At the r²SCAN+rVV10 level, BiAsSe (Pnma, orthorhombic) shows a net moment of 0.00 μB/atom.

According to HSEsol, Cs₁₆Ag₈Bi₇IBr₄₈ (I4/m, tetragonal) has a net moment of 0.00 μB/atom.

At the r2SCAN level, Sr₂LaV₂O₇ (P4bm, tetragonal) shows a net moment of 0.01 μB/atom.

At the r²SCANh level, Zn15SnP8N24 (P1) shows a net moment of 0.00 μB/atom.

At the r2SCAN level, Cs₄Rb₂MgV₂O₈Te (P-3m1, trigonal) shows a net moment of 0.00 μB/atom.

At the r2SCAN level, ordered Sr₀.₅Ca₀.₅WO₄ (I-4, tetragonal) shows a net moment of 0.00 μB/atom.

According to r2SCAN, Ra₃Hf₈N₁₂ (P321, trigonal) has a net moment of 0.00 μB/atom.

According to r²SCAN+rVV10, Sr₂CuH₅ (Ama2, orthorhombic) has a net moment of 0.00 μB/atom.

According to r²SCAN+U+rVV10, Cs2Ti2O5 (C2/m) has a net moment of 0.00 μB/atom.

According to r²SCAN+rVV10, hafnium silicon selenide (P-3m1, trigonal) has a net moment of 0.00 μB/atom.

According to r2SCAN, W17FeSi36 (P4/mmm) has a net moment of 0.00 μB/atom.

According to r2SCAN, BaZnSi (P63/mmc) has a net moment of 0.00 μB/atom.